ordered GaSb<sub>0.5</sub>P<sub>0.5</sub> (space group P-4m2)
functional: HSE06 + spin-orbit coupling
thermopower of the undoped material at 600 K assuming DOS-proportional scattering: -346 μV K⁻¹
thermopower of the undoped material at 900 K assuming DOS-proportional scattering: -234 μV K⁻¹

Ba<sub>2</sub>ZnO<sub>3</sub> (space group C2/c), valence-band holes
functional: HSE06 + spin-orbit coupling
300 K Seebeck coefficient when doped to 1e+18 carriers per cubic centimeter: 707 μV K⁻¹
300 K Seebeck coefficient when doped to 1e+19 carriers per cubic centimeter: 509 μV K⁻¹
300 K Seebeck coefficient when doped to 1e+20 carriers per cubic centimeter: 312 μV K⁻¹
300 K Seebeck coefficient when doped to 1e+21 carriers per cubic centimeter: 124 μV K⁻¹